Calculated properties

With transition-state theory on PBEsol, we obtain for a single W adatom on Cu(111) with 0.25 ML Co substituted into the top layer (remark: not checked against measurements; the adatom is metastable, as it's lower once it enters or rearranges the surface; the added element's arrangement is assumed; the prefactor is assumed, and may be tenfold off) a per-path rate constant for adatom exchange with a surface atom at 25 °C of 4.7e-05 s⁻¹, a per-path rate constant for adatom exchange with a surface atom at 100 °C of 0.16 s⁻¹, a per-path rate constant for adatom exchange with a surface atom at 250 °C of 1900 s⁻¹ and a per-path rate constant for adatom exchange with a surface atom at 400 °C of 370000 s⁻¹.